Simulation summary

rev-vdW-DF2 run on (101)-oriented alpha-cristobalite SiO2 with 4.9 Q3 Si-OH surface sites per nm², band of the skeletal bend at CH bonded to two C and Ru (mixed with the bend of CH bonded to two C and Ru; skeletal bend at Ru bonded to five C and two O; the higher in wavenumber of 2 such; one mode per cell) at the reacting site before the step O-Ru(EtCp)* + N2H4 → O-Ru(NHNH2)* + EtCpH (earlier: Ru(EtCp)(dmpd) binds at O-H and loses dmpd as Hdmpd; dmpd = 2,4-dimethylpentadienyl), cell area 1.6 nm² (remark: not checked against measurements) finished: per-cell infrared absorption intensity for light polarized normal to the surface = 0.2 km/mol